Computed values

| formula | system | functional | remark | reaction threshold energy from thermochemistry at 0 K [eV] |
|---|---|---|---|---|
| the gas-phase dissociative electron attachment e⁻ + TiCl3(Me-amd) → TiCl2(Me-amd)⁻ + Cl | Me-amd: N,N'-dimethylacetamidinato | ωB97M-V//ωB97X-D3(BJ) | not checked against measurements; far from the other functionals | 2.31 |